Simulation summary

According to DFT-HSE06, a chromium-for-indium substitution (Cr_{In}) in bixbyite In2O3 (charge +1, spin 1, on the In site with 6 O at a mean 2.19 Å, about C2 symmetry, nucleus: In with 6 O at 2.11 to 2.26 Å, 3.83 Å from the atom with the most spin, mean of 2 alike) (remark: the isotropic part lacks core polarization) has an isotropic ¹¹⁵In hyperfine coupling a of 14.7 MHz and an axial ¹¹⁵In hyperfine coupling b (A∥ = a + 2b) of -0.52 MHz.
According to r²SCAN + transition-state theory with a kT/h prefactor, a regular Al-O bond near the amorphous Al2O3/bixbyite In2O3(001) interface (0.4 Å into the amorphous Al2O3 from interface 1, total charge 0, reaction: Al-O + H2 → Al-H + H-O) (remark: one path at one site in one model; the bonds that change differ from those named; not checked against measurements) has a log10 of the zero-point-corrected forward rate per second (at 125 °C) of -2.5 and a log10 of the zero-point-corrected forward rate per second (at 400 °C) of 4.0.
According to LAK on r²SCAN geometries, an O atom (neighbours Ga at 1.84 Å (which has 4 O), In at 2.16 Å (3 O), In at 2.17 Å (5 O); 3.11 Å from the defect) at interstitial H (charge 0; as a hydroxyl; nearest metals Ga at 2.4 Å, Ga at 2.6 Å, In at 2.7 Å, In at 2.8 Å and Ga at 2.8 Å) in a-InGaO (In:Ga = 1:1) (remark: not checked against measurements; a learned potential made the glass; this form is never the stable one in HSE06) has an isotropic ¹⁷O hyperfine coupling of -48.9 MHz, a principal ¹⁷O hyperfine value (smallest in size) of -37.4 MHz, a principal ¹⁷O hyperfine value (middle in size) of -37.6 MHz and a principal ¹⁷O hyperfine value (largest in size) of -71.7 MHz.
According to transition-state theory on optB88-vdW//r²SCAN+rVV10, MoOF4 adsorbed on a full inhibitor layer of (dimethylamino)trimethylsilane (bound by SiMe3(NMe2) → SiC5H14N* + ½ H2; 2.0 per nm²), less one molecule per cell, on bare W(110) surface (1.48 nm² surface unit cell, gas-phase pressure of 10 Pa) (remark: not checked against measurements; with estimated vibrations) has a log10 of the equilibrium fractional coverage by the intact molecule, ignoring reactions (400 °C) of 0.0.